First-principles data

tetragonal magnesium fluoride by GW (G₀W₀@PBE) → calculated band gap 11.38 eV [measured: optical gap 11.8 eV (single crystal)]
cobalt ferrite (CoFe₂O₄) (Fd-3m, cubic), -1% biaxial strain in the (001) plane by PBEsol → volume 9.2 Å³ per atom
Cr₄Sn₂CN (P-3m1, trigonal) by PET-OMat-S (machine-learned potential) → formation energy -0.08 eV per atom
Mg₃ZnO₄ (Cmmm, orthorhombic) by PBE → bulk modulus 155 GPa